## Y2Ru2Al [C2/c], (11-1) surface
r2SCAN results
N2 adsorption energy ΔE_ads in the molecular state from r2SCAN: -1.91 eV

## LaOs2B2(111) [No. 70]
r2SCAN results
N2 adsorption energy ΔE_ads in the molecular state from r2SCAN: -1.50 eV